Fr$_{2}$SbH in I4mm; r2SCAN+rVV10; volume: 48.8 Å^3/atom
NaAgCuAuS$_{2}$ in I$\bar{4}$m2; r²SCAN; volume: 19.7 Å^3/atom
cobalt scandium zirconium oxide (CoScZrO$_{5}$) in P$\bar{1}$; r2SCAN+U; volume: 10.7 Å^3/atom
LiCr$_{5}$Si$_{8}$O$_{24}$ in C2; r2SCAN+U+rVV10; volume: 10.6 Å^3/atom
gallium hafnium oxide (GaHf$_{2}$O$_{4}$) in Pmn2$_{1}$; r²SCAN; volume: 13.5 Å^3/atom
MoMn3AlAs4 in Pmn21; r2SCAN+rVV10; volume: 17.5 Å^3/atom
Li2Mn(CO3)2(O2) in C2/c; r2SCAN+U; volume: 10.3 Å^3/atom
manganese iron rhenium fluoride (Mn$_{2}$FeRe$_{2}$F$_{15}$) in R3c; r2SCAN+U; volume: 13.6 Å^3/atom
lanthanum cobalt hafnium nitride (LaCoHf$_{2}$N$_{4}$) in C2/m; r²SCAN; volume: 13.9 Å^3/atom
ordered Zr$_{1.5}$Ti$_{0.5}$O$_{3}$ in R3; r²SCAN; volume: 12.3 Å^3/atom
Ti4NbAl in Pmma; r²SCAN; volume: 17.0 Å^3/atom
CmCoAl in Imma; r²SCAN; volume: 17.8 Å^3/atom
SnGe$_{2}$Sb in C2/m; r2SCAN+rVV10; volume: 26.0 Å^3/atom
ruthenium vanadium oxide (Ru$_{2}$VO$_{7}$) in P2/c; r2SCAN+rVV10; volume: 10.3 Å^3/atom
CaIn$_{2}$ intermetallic in P6$_{3}$/mmc; revTPSS; volume: 26.2 Å^3/atom
strontium calcium hydride (Sr$_{2}$CaH$_{6}$) in P2$_{1}$/c; r²SCAN; volume: 13.8 Å^3/atom
magnesium bismuth antimonide (Mg$_{6}$Bi$_{3}$Sb) in R$\bar{3}$; r²SCAN; volume: 31.1 Å^3/atom
copper zirconium oxide (Cu$_{4}$ZrO$_{4}$) in P$\bar{1}$; r²SCAN; volume: 11.1 Å^3/atom
ZnSiBi$_{2}$ in I$\bar{4}$2d, non-spin-polarized; r2SCAN+rVV10; volume: 30.1 Å^3/atom
BiScTe3 in R3m; r2SCAN+rVV10; volume: 32.8 Å^3/atom
tin molybdenum oxide (Sn$_{3}$MoO$_{6}$) in P$\bar{1}$; r2SCAN+rVV10; volume: 14.6 Å^3/atom
cesium thallium erbium bromide (Cs$_{2}$TlErBr$_{6}$) in P2$_{1}$/c; r2SCAN+rVV10; volume: 38.9 Å^3/atom
YMgZrN3 in C2/m; r²SCAN; volume: 12.6 Å^3/atom
ZrGe$_{2}$N$_{4}$ in P2$_{1}$/m; r²SCAN; volume: 13.8 Å^3/atom
TiOF$_{2}$ in Imma; r2SCAN+rVV10; volume: 10.6 Å^3/atom
zirconium tungsten oxide (ZrWO$_{5}$) in P2$_{1}$/c; r2SCAN+rVV10; volume: 12.1 Å^3/atom
gallium ruthenium oxide (Ga$_{2}$RuO$_{6}$) in Pmc2$_{1}$; r²SCAN; volume: 11.3 Å^3/atom
zinc zirconium oxide (ZnZrO$_{3}$) in R3m; r²SCAN; volume: 11.9 Å^3/atom
Ru$_{3}$Se$_{5}$F$_{2}$ in P2$_{1}$/c; r2SCAN+rVV10; volume: 17.1 Å^3/atom
LaTiSbS$_{6}$ in Cmc2$_{1}$, non-spin-polarized; r2SCAN+rVV10; volume: 22.2 Å^3/atom
Zn$_{3}$O$_{2}$(CO$_{3}$) in P6$_{3}$/mmc; r2SCAN+rVV10; volume: 11.4 Å^3/atom
Ca$_{3}$CSe in Cm; r²SCAN; volume: 26.9 Å^3/atom